Simulation summary

rhombohedral ordered Ge0.75Sn0.25S0.75Se0.25 (space group R3m) was studied in DFT-PBEsol (remark: without LO-TO splitting), where its ω_max(Γ) equals 252 cm^-1.
orthorhombic AuP (gold phosphide) (space group Imma) was studied in hybrid DFT (HSE06) (remark: doubtful: it includes the strain energy of another functional's geometry), where its ΔH_f equals -0.12 eV/atom.